* amorphous In-Zn oxide (In:Zn = 1:3), In atom (neighbours O at 2.03, 2.10, 2.13, 2.21 and 2.32 Å; nearest metal Zn at 2.90 Å; 2.37 Å from the defect) at an O vacancy (charge +1; the missing O was bonded to 1 In and 3 Zn; nearest metals Zn at 2.0 Å, Zn at 2.2 Å, In at 2.4 Å, Zn at 2.8 Å and Zn at 3.4 Å): HSE06 on r²SCAN geometries (remark: not checked against measurements; a learned potential made the glass; it may ionize in a larger cell; this method's Ga and In couplings were 30 to 70% too small in two measured radicals; the isotropic part lacks core polarization; this form is never the stable one in HSE06) isotropic ¹¹⁵In HFCC 123 MHz, principal ¹¹⁵In hyperfine coupling constant of least magnitude 115 MHz, intermediate-magnitude principal value of the ¹¹⁵In hyperfine tensor 116 MHz, A_max(¹¹⁵In) (hyperfine principal value of largest magnitude) 136 MHz